Calculated properties

Q: What does ωB97M-V/SMD//B3LYP-D4 with no outer waters give for the aqueous species NiF2(OH)(H2O)3⁻ (distorted octahedral, triplet)?
A: The Wiberg bond order from Ni to F is 0.20, the Wiberg bond order from Ni to hydroxide is 0.25, the lowest Wiberg bond order from Ni to water is 0.11 and the highest Wiberg bond order from Ni to water is 0.13.